Simulation summary

According to PBEsol on HSE06 geometries, a substitutional Zn atom complexed with a substitutional Ge atom in diamond cubic Si (Fd-3m) (charge +1, spin 3/2, about C3v symmetry, nucleus: Si with 3 Si at 2.34 Å and 1 Zn at 2.44 Å, 2.44 Å from the atom with the most spin, mean of 3 alike) (remark: the ground state is unsure; probably depends on the cell's size; sensitive to the k-mesh; the isotropic part lacks core polarization) has a ²⁹Si isotropic hyperfine coupling constant of -14.1 MHz and a ²⁹Si dipolar hyperfine coupling T (A∥ = a_iso + 2T) of -6.28 MHz.